First-principles data

* Bi2SrSe4 (R-3m): r2SCAN+rVV10 root-mean-square displacement of strontium along the c axis at 298 K 0.113 angstrom, √⟨u_⊥c²⟩ of Sr at 298 K 0.094 angstrom, root-mean-square displacement of bismuth along the c axis at 298 K 0.127 angstrom, √⟨u_⊥c²⟩ of Bi at 298 K 0.107 angstrom, root-mean-square displacement of selenium along the c axis at 298 K 0.113 angstrom, √⟨u_⊥c²⟩ of Se at 298 K 0.100 angstrom
* quaternary Heusler AlCoFeTi: r²SCAN root-mean-square displacement of Ti along one axis at 0 K 0.037 angstrom, root-mean-square displacement of Fe along one axis at 0 K 0.036 angstrom, root-mean-square displacement of Co along one axis at 0 K 0.036 angstrom, root-mean-square displacement of Al along one axis at 0 K 0.044 angstrom
* Mg2ZnN2 (I4/mmm), holes: HSE06 + spin-orbit coupling (S²σ/τ)_max at room temperature 37 ×10¹⁰ W/(m K² s), (S²σ/τ)_max at T = 600 K 88 ×10¹⁰ W/(m K² s), (S²σ/τ)_max at T = 900 K 130 ×10¹⁰ W/(m K² s)
* LuTlTe2 (R-3m): r2SCAN and r2SCAN+rVV10 frequency of the highest polar LO mode 160 cm-1
* InTeSe (P21/c): r2SCAN+rVV10 Se–Se nearest-neighbor distance 2.59 angstrom, shortest In–Se distance 2.68 angstrom, shortest In–Te distance 2.77 angstrom
* Y(CN2)F (Cmcm): r²SCAN average self-force constant of Y 196 N/m, average self-force constant of C 910 N/m, average self-force constant of N 520 N/m, average self-force constant of F 100 N/m
* Ba4NiSbO8 (Cmmm): r2SCAN+U (remark: without LO-TO splitting) ω_max(Γ) 667 cm-1
* V2Cu2BaO8 (I-42d): r²SCAN mean vibrational wavenumber of the Ba sublattice 94 cm-1, mean vibrational wavenumber of the Cu sublattice 202 cm-1, mean vibrational wavenumber of the V sublattice 411 cm-1, mean vibrational wavenumber of the O sublattice 428 cm-1
* ordered CaSe0.75S0.25 (P2/c), 300 K: r2SCAN+rVV10 50% thermal conductivity accumulation frequency 62 cm-1, 90% thermal conductivity accumulation frequency 124 cm-1
* HgAg4Ge2S7 (Cc): r²SCAN (remark: signs depend on the cell's orientation) piezoelectric stress coefficient e11 0.00 C/m², piezoelectric stress coefficient e12 -0.25 C/m², piezoelectric stress coefficient e13 0.16 C/m², piezoelectric stress coefficient e15 0.20 C/m², piezoelectric stress coefficient e24 -0.19 C/m², piezoelectric stress coefficient e26 -0.31 C/m²
* Al4InCuSe8 (C2): r²SCAN strongest IR peak position 300 cm-1, intensity of the strongest infrared line 866 km/mol, infrared intensity sum 4041 km/mol, frequency of the highest polar LO mode 417 cm-1
* Ba2PdP2O8 (C2/m): r2SCAN + spin-orbit coupling (remark: The holes are so heavy that they may hop rather than move in bands, which the calculation assumes) relaxation-time-normalized electrical conductivity of the undoped crystal along its most conductive axis at 900 K 0.00041 ×10¹⁸ per Ω m s, undoped electrical conductivity over relaxation time along the second principal axis at 900 K 3.1e-06 ×10¹⁸ per Ω m s, σ_3/τ (undoped, 900 K) 1.4e-06 ×10¹⁸ per Ω m s